DFT results

With DFT (r2SCAN), we obtain for Rb4HfS4 (space group I-42m) a me* of 0.61 m_0. With mBEEF, we obtain for Ca2MgO3 (space group P-3m1) a me* of 0.74 m_0. With r2SCAN+D3(BJ), we obtain for C10Cl4N4S4 (space group P21/c) (remark: doubtful) a me* of 4.46 m_0. Calculations on Li3NbO8 (space group I-42m) with DFT-LDA yield a me* of 0.87 m_0. With DFT-LDA, we obtain for PbCd2Se3 (space group P21/m) (remark: doubtful: the gap is so narrow that the bands may be inverted) a me* of 0.16 m_0. Calculations on C7H5NS5 (space group P-1) (under uniaxial strain of -0.5% in the [100] direction) with HISS yield a me* of 1.56 m_0. Calculations on Pb2H6Zn (space group P21/c) with r2SCAN-L yield a me* of 0.33 m_0. With DFT-LDA, we obtain for LaScO3 (space group P3m1) a me* of 1.01 m_0. Calculations on CuGaSi2O6 (space group R3) (at 5 GPa) with hybrid DFT (HSE06) yield a me* of 0.38 m_0. Calculations on skippenite (Bi2Se2Te) (space group R-3m) (+1.2% uniaxial strain along [0001]) with rev-vdW-DF2 yield a me* of 0.12 m_0. With HSE06+D3, we obtain for HfZr2S5Te (space group P1) (ε_biax = -1% in the (001) plane) (remark: doubtful) a me* of 0.55 m_0. With DFT (PBEsol), we obtain for Ga3AlBP5 (space group R3m) a me* of 0.23 m_0. Calculations on MgZn5S6 (space group C222) (under uniaxial strain of -1% in the [001] direction) with DFT (r2SCAN) yield a me* of 0.21 m_0. With DFT (r2SCAN), we obtain for LaCu2BiO2Te2 (space group Cmm2) (atomic ordering with Cmm2 symmetry) a me* of 0.33 m_0. With OFR2, we obtain for C6H9N3S2 (space group P21) a me* of 1.91 m_0. With DFT (r2SCAN), we obtain for Lu2OS2 (space group P21/c) a me* of 1.71 m_0. Calculations on berndtite (SnS2) (space group P-3m1) ([1-100]–[11-20] shear strain: +1.2%) with GLLB-SC (remark: doubtful) yield a me* of 0.49 m_0. Calculations on CdAlNO (space group Pmc21) (lattice parameters set to ZnAlNO values) with DFT (PBEsol) yield a me* of 0.25 m_0. Calculations on K2CdTiO4 (space group I-4) ([001]–[110] shear strain: +1.12%) with mBEEF yield a me* of 0.73 m_0. With TASK, we obtain for InGaAl2N4 (space group C2/m) a me* of 0.38 m_0. With DFT (PBEsol), we obtain for Ca3Mg6Sb2NAs3 (space group P31m) a me* of 0.16 m_0. With DFT (PBEsol), we obtain for LiTa3O8 (space group P21/c) (remark: doubtful: two programs disagree under PBEsol) a me* of 1.68 m_0. With HSEsol, we obtain for Rb2SeBr6 (space group Fm-3m) (on the lattice of Rb2SeCl6) a me* of 0.26 m_0. With r2SCAN+D3(BJ), we obtain for C5H10N2Te2 (space group C2/c) (remark: doubtful) a me* of 2.53 m_0. Calculations on MgZn2Cl6 (space group C2/m) (ε_biax = -2.25% in the (001) plane) with rVV10 yield a me* of 0.40 m_0. Calculations on HgBi2O4 (space group C2/m) with PBEsol+D3(BJ) (remark: doubtful) yield a me* of 0.65 m_0. Calculations on C2H5F6N2Bi (space group P21/c) with r2SCAN+D4 yield a me* of 2.01 m_0. With DFT (PBEsol), we obtain for H4SnNCl3 (space group R3) a me* of 0.48 m_0. With TASK, we obtain for BaYLiS3 (space group P21/m) a me* of 0.49 m_0. Calculations on Be3N2 (space group P63/mmc) (ε_biax = +1.5% in the (0001) plane) with hybrid DFT (HSE06) yield a me* of 0.34 m_0. Calculations on NaO (space group Cmce) with HSE03 yield a me* of 0.90 m_0. With MS-PBEl, we obtain for MgAl2Se4 (space group Aem2) a me* of 0.34 m_0.